Calculated properties

- TiO2 with a rutile-type crystal structure, (111) film strained 50% of the way to the lattice of SnO2, space group Cc, the ideal rutile cell's axes a ≤ b, single domain at 0 K and fixed strain: LDA (remark: the same calculation in r2SCAN+rVV10 missed its lab check; the cell is polar, so this may be a frozen ferroelectric's response; r2SCAN+rVV10 missed a lab check of how strain shifts anatase's soft mode; undoped rutile TiO2 comes out much too soft) change in out-of-plane polarization from 0 to 1 MV/cm, for the softer sign of the field 22.12 μC/cm2, energy density ∫E dP on charging to 1 MV/cm in the softer of the two out-of-plane directions 8.65 J/cm³
- non-crystalline Al2O3 layer over a non-crystalline InGaZnO4 underlayer, O atom (bonded to 3 Al at 1.73 to 1.94 Å; 2.5 Å from the defect's centre; 5.1 Å into the amorphous Al2O3 from the interface) at an O vacancy (charge +2; 5.1 Å into the amorphous Al2O3 from the interface) in a stack: HSE06 ΔSCF (remark: atoms' shifts narrowly missed their lab check; one small model of the interface; includes a wider rearrangement of the stack) O 1s binding energy shift with respect to the same atom without the defect 1.01 eV
- clean Si0.5Ge0.5(100)-p(2×2) with buckled dimers, reaction PH2(tBu) → PH(tBu)* + H* (PH2(tBu) = (tert-butyl)phosphine), in-plane cell area 1.22 nm², pressure of the gas 10 Pa: transition-state theory on HSE06-D3(BJ)//r²SCAN+rVV10 (remark: r2SCAN+rVV10 missed its lab check on sticking probabilities; a lower path may exist; one random arrangement of the alloy; the product can fall back, so it assumes a further step that takes 1 s) log10(r_net / s⁻¹) per site at 150 °C, competing reactions neglected 1.5, log10(r_net / s⁻¹) per site at 250 °C, competing reactions neglected 1.6, log10(r_net / s⁻¹) per site at 350 °C, competing reactions neglected 1.3, log10(r_net / s⁻¹) per site at 450 °C, competing reactions neglected 0.7
- amorphous SiO2 with 4.1 OH per nm², reaction O-H* + Ru(tmm)(CO)3 → O-Ru(CO)3(tmm·H)* (Ru(tmm)(CO)3 = tricarbonyl(trimethylenemethane)ruthenium) at a full inhibitor layer of acetic acid (bound by AcOH + OH* → C2H3O2* + H2O; 3.4 per nm²), 1.45 nm² cell, gas at 10 Pa: transition-state theory on HSE06-D3(BJ)//r²SCAN+rVV10 (remark: not checked against measurements; an unconfirmed saddle; one patch of a glass that a learned potential made; the product can fall back, so it assumes a further step that takes 1 s; the slab has a lower form; with estimated vibrations) log10(r_net / s⁻¹) per site at 150 °C, competing reactions neglected -27.1, log10(r_net / s⁻¹) per site at 250 °C, competing reactions neglected -24.7, log10(r_net / s⁻¹) per site at 350 °C, competing reactions neglected -23.0
- clean W(110), surface W atom (bonded to 10 W, and to N of the adsorbate; 0.1 Å above the adsorbate-free surface's top heavy atom) beside intact adsorbed pyridine, θ = 0.88 nm⁻²: r²SCAN on r²SCAN+rVV10 geometries Q_Bader of W (ground state) 0.41 e, QTAIM charge of W in the presence of the core hole, including the hole's charge -0.16 e
- the gas-phase dissociative ionization e⁻ + ZrF3 → ZrF2 + F⁺ + 2 e⁻: r²SCAN-D4//ωB97X-D3(BJ) (remark: not checked against measurements; a ground state's spin is unsure) thermochemical threshold Eth(0 K) 24.43 eV
- gaseous AlO(OH), name: hydroxooxoaluminium: ωB97M-V//ωB97X-D3(BJ) Al 3s character of the excess-electron orbital in the relaxed anion 42 %, O 2p character of the excess-electron orbital in the relaxed anion 22 %, Al 3p character of the excess-electron orbital in the relaxed anion 19 %, fraction of the excess-electron orbital not spanned by the occupied free-atom shells at the anion equilibrium geometry 12 %, √⟨r²⟩ of the excess-electron orbital at the anion's equilibrium structure 2.0 angstrom
- ceria (CeO2) [Fm-3m], As on O's site, with the pure elements as reservoirs: rev-vdW-DF2 with HSE06 band edges (remark: an unsure finite-size correction; not checked against measurements) defect formation enthalpy with the Fermi energy at midgap 4.97 eV, most stable charge state with the Fermi level at midgap 5 e
- freestanding (001)-oriented Hf0.5Zr0.5O2 thin film 8 cation layers thick, cut from the ferroelectric orthorhombic Pca2_1 phase, polarization along c, alternating Hf and Zr planes, 1 F⁻ adsorbed on the positive surface and as many O replaced by F on the negative surface per 26 Å² cell: r²SCAN+rVV10 (remark: not checked against measurements; the k-mesh can miss a band edge) electron affinity from the bulk CBM at the positive polar surface 2.22 eV, Eea relative to the bulk conduction-band edge (negatively polarised face) 2.99 eV
- wet-etch reaction in which aqueous HF2⁻ breaks the Si-Si bond of silicon modeled as a Si(SiH3)2(OH)-SiH3 cluster, no further explicit waters, etchant at 1 mol/L, associative path: LC-ωPBE-D3(BJ)/SMD//B3LYP-D4 (remark: this method missed its lab check; with so few waters the separated reactants lie too high, so the etchant seems too reactive) Gibbs free energy barrier at 25 °C (largest rise from the reactants or any preceding minimum) 86.5 kJ/mol, log₁₀(k_TST/s⁻¹) per bond (25 °C, [etchant] = 1 M) -2.4
- charge-compensated Gd/Ti co-doped polar orthorhombic HfO2 (Pca2_1) with Gd on 12.5% and Ti on 6.25% of cation sites and vacancies on 3.12% of O sites, σ = 0, Hf26Gd4Ti2O62 SQS (one configuration), monodomain, direction 1 = longest axis, direction 3 = +P defined from the fluorite structure: r2SCAN (remark: not checked against measurements; the polar phase is strongly distorted) elastic tensor component C44 78 GPa, elastic tensor component C55 68 GPa, elastic tensor component C66 90 GPa
- potarite (PdHg) [P4/mmm], structure optimized with r2SCAN: LAK + Boltzmann transport with a constant mean free path (remark: not checked against measurements) transverse orbital magnetoresistance ratio averaged over three axes for field times mean free path of 100 T nm 0.54 %, transverse orbital magnetoresistance ratio averaged over three axes for field times mean free path of 1000 T nm 20 %, longitudinal orbital magnetoresistance Δρ/ρ at Bℓ = 100 T nm, averaged over three axes 0.12 %, longitudinal orbital magnetoresistance Δρ/ρ at Bℓ = 1000 T nm, averaged over three axes 2.7 %
- hydroxylated monoclinic HfO2 (-111) facet with 2.3 terminal OH and 2.3 μ-OH groups per nm², Cl atom (in Cl3Zr; bonded to Zr, and to Hf of the surface; Cl-Zr 2.53 Å, Cl-surface Hf 2.69 Å) of the adsorbed product of the step O-H* + ZrCl4 → O-ZrCl3* + HCl, θ = 0.76 nm⁻²: PBEsol ΔSCF on r²SCAN+rVV10 geometries (remark: its lab check passed, but had no case like this; the product may have lower forms) binding energy Eb of the chlorine 2p3/2 level with respect to the vacuum level of the surface without adsorbates (calibrated to one measured line) 203.87 eV
- Zr-doped β-Ga2O3 (C2/m, 8.33% of Ga sites substituted, 3.2×10²¹ cm⁻³), periodic array of neutral dopants, site beside 6 O, at the undoped r2SCAN lattice: r2SCAN (remark: the same calculation in HSE06 missed its lab check) Δm*_opt/m*_opt due to SOC (rigid-band undoped host, same electron count) 0.0 %
- wurtzite Al0.67Sc0.33N with Gd on 16.7% of the cation sites, stress-free, one quasi-random Al24Sc16Gd8N48 cell: PBEsol clamped static relative permittivity perpendicular to the c axis 11.46, ε33^S (static) 16.59
- Si3Ge (space group P-4m2) in which N replaces 6.25% of the Ge atoms (7.5×10²⁰ cm⁻³), ordered alloy, periodic array of neutral dopants, at the undoped r2SCAN lattice, site symmetry m, no spin-orbit coupling: LAK on r²SCAN geometries (remark: not checked against measurements; another form is close in energy, and other methods may prefer it) energy shift of the lowest minority-spin split CBM level relative to the undoped host -0.109 eV, spectral weight, lowest split CBM level (minority spin) 69 %, shift of the second-lowest minority-spin CBM-derived level upon doping 0.196 eV, minority-spin spectral weight of the second-lowest CBM sublevel 17 %